LaPtPO [No. 129], using the LaPtAsO cell parameters
functional: r²SCAN
calculated electronic band gap: 0.0 eV

BaSrP2F10 [No. 44]
functional: mBJ
calculated minimum vertical band gap: 6.662 eV

TaMnNi5Rh [No. 47], uniaxial strain ε = +1.6% along [010]
functional: GGA-PBEsol
near-Fermi-level density of states (DOS, window half-width ≈ 0.2 eV): 0.749 states/eV per atom
spin polarisation near the Fermi level: 8.92 %
largest local magnetic moment (spin contribution): 3.318 μ_B
elastic strain energy: 2.391 meV atom⁻¹
longitudinal stress in uniaxial tension (+) or compression (−): 4.136 GPa

Sn4SeS3 [No. 6], biaxially strained by -3.6% in the (010) plane, cell otherwise fixed
functional: N12
elastic strain energy: 14.54 meV atom⁻¹
average in-plane stress (tensile positive): -2.756 GPa

GdCoC2 [No. 9]
functional: GGA-PBEsol
D_calc: 8.346 g/cm³
average distance from each atom to its closest neighbor: 1.817 Å
lattice parameter along the a axis: 5.178 Å
cell parameter along the b axis: 5.182 Å
c-axis lattice parameter: 7.250 Å
cell angle beta (conventional cell): 100.7 degrees

Ba3ZrTi2O9 [No. 25], (010) in-plane biaxial strain of +3%
functional: MACE-MPA-0 (machine-learned potential)
elastic strain energy: 14.97 meV atom⁻¹
average in-plane stress (tensile positive): 5.202 GPa

C7H7IN2S [No. 2], pressure: 2 GPa
functional: HSE06+D3
conduction-band effective mass: 2.43 m0

MgZnSe2 [P-6m2], +3% uniaxial strain along [0001]
functional: LDA
elastic strain energy: 4.837 meV atom⁻¹
longitudinal stress in uniaxial tension (+) or compression (−): 2.179 GPa

Zr4P3O [Cmmm]
functional: r²SCAN
near-Fermi-level density of states (DOS, window half-width ≈ 0.2 eV): 0.514 states/eV per atom

PdPtGe [No. 186], (0001) in-plane biaxial strain of +1.2%
functional: GGA-PBEsol
near-Fermi-level density of states (DOS, window half-width ≈ 0.2 eV): 0.367 states/eV per atom
elastic strain energy: 2.860 meV atom⁻¹
average in-plane stress (tensile positive): 2.414 GPa

ZrNi7 [No. 187]
functional: EAM (force field)
cell volume per atom: 12 Å^3/atom

VPt3 [No. 194]
functional: PBEsol+SOC
near-Fermi-level density of states (DOS, window half-width ≈ 0.2 eV): 1.149 states/eV per atom
largest local magnetic moment (spin contribution): 0.216 μ_B
magnitude of the largest atomic orbital magnetic moment: 0.010 μ_B
lab value: VPt3 (phase not stated): ordered moment 1 μB (for V, 1.7 K, atomically ordered)